Computed values

- hexagonal ZnEuGe (P63/mmc, no. 194), (10-12) surface, terminated by ZnGe over 2 Eu: r²SCAN sphere-integrated magnetic moment of the topmost europium atoms 6.83 μ_B
- orthorhombic SnCaO3 (Imma, no. 74), (110) surface, terminated by half a layer of CaO over O: r²SCAN Ca surface-atom displacement along the outward normal, referenced to the slab center 0.06 angstrom, O surface-atom displacement along the outward normal, referenced to the slab center -0.19 angstrom
- orthorhombic CdHgS2 (Pmn21, no. 31), sulfur vacancy (VS), Wyckoff 2a (0, 0.08, 0.62), at the chemical potential limit that most favors the defect: r2SCAN+rVV10 with HSE06 band edges (remark: further charges may be stable) E_form (EF at midgap) 0.99 eV
- tetragonal Ti4O5 (I4/m, no. 87): r²SCAN E_form -2.95 eV atom⁻¹
- orthorhombic Sr5B3O9F (Pnma, no. 62), neutral boron vacancy (VB), 4c site (0.22, 0.25, 0.61), under B-rich conditions: r²SCAN defect formation energy (no ionic relaxation) 10.44 eV, net magnetic moment change Δμ 1 μ_B
- monoclinic As2Se3, tin incorporated on the arsenic sublattice (SnAs), Wyckoff 4e, fractional coordinates (0.37, 0.2, 0.76), defect formation energy minimized over allowed chemical potentials: r2SCAN+rVV10 with HSE06 band edges E_form (EF at midgap) 0.76 eV
- HoCuS2 (Pnma), interstitial H, in the growth that favours it most: r2SCAN with HSE06 band edges E_form (EF at midgap) 1.69 eV
- orthorhombic RhTmGe (Pnma, no. 62), (101) surface, terminated by Tm2Ge over Rh: r²SCAN Tm surface-atom displacement along the outward normal, referenced to the slab center -0.09 angstrom, Ge surface-atom displacement along the outward normal, referenced to the slab center -0.01 angstrom
- Cd4ZnSe5 (R3m), F on Se's site, site 3a at 0 0 0.65, in the growth that favours it most: r2SCAN+rVV10 with HSE06 band edges (remark: further charges may be stable) defect formation energy at the valence band maximum (q = +1) -0.09 eV, defect formation energy at the valence band maximum (q = -1) 2.85 eV
- rhombohedral AlPd3Ca2 (R-3m, no. 166), (0001) surface, terminated by half a layer of Al over Ca: r²SCAN work function 2.79 eV
- monoclinic Nb3Se5Cl7 (P21/m, no. 11), (10-1) surface, terminated by 3 Se over Cl: r2SCAN+rVV10 mean of the two principal surface stresses (tension positive) 0.0 N/m
- CoP2O6 (C2/c), (100) surface, ending in O (out of PO) over half a plane of Co, O, P (out of PO) and O, from the bulk band edges: r2SCAN+U E_vac − E_VBM 8.16 eV
- tetragonal Sn3PdSr (I4mm, no. 107), dilute Te solute: r²SCAN (remark: it replaces Sn; with a chemical potential of -0.09 eV for the replaced atom) impurity solution energy relative to its pure element -0.38 eV
- rhombohedral TiSrO3 (R-3c, no. 167), nitrogen incorporated on the oxygen sublattice (NO): r2SCAN with HSE06 band edges (remark: further charges may be stable; By its imaginary polar vibration the perfect crystal would distort at 0 K, and these numbers are for the undistorted form) (3+/2+) level relative to the valence band maximum 1.13 eV, (3+/2+) level's depth below the conduction band minimum 2.28 eV, (2+/1−) level relative to the valence band maximum 1.48 eV, (2+/1−) level's depth below the conduction band minimum 1.92 eV
- orthorhombic SnSr2 (Pnma, no. 62), vanadium incorporated on the strontium sublattice, direct coordinates 0.15 0.25 0.57, Wyckoff symbol 4c: r2SCAN with HSE06 band edges number of unpaired electrons in the +1 charge state 2, number of unpaired electrons in the 0 charge state 3, number of unpaired electrons in the -1 charge state 4
- omeiite (OsAs2) (Pnnm, no. 58), (101) surface, terminated by As over Os, from the bulk band edges: HSE EA 3.92 eV